[PET-OMat-S (machine-learned potential)] PbSnI2Br2, sheet: mixing enthalpy ΔH_mix with respect to PbSnBr4 and PbSnI4 in the same 2D structure = 4.210 meV per atom